Computed values

crystal & case & theory & mean length of its Ge–Ge bonds with the surface prior to the kick [Å] & initial length of the Ge–Si bond to the surface [Å] \\
\hline
Si0.5Ge0.5(100)-(2×1), with one H on each dimer atom & recoil ejection of Ge from the surface, kick along the outward normal to the Ge atom, which has 3 Ge-Ge and 1 Ge-Si bonds to the surface and lies 2.66 Å below the highest atom, 1.22 nm² cell at 0 K & r2SCAN meta-GGA & 2.44 & 2.40 \\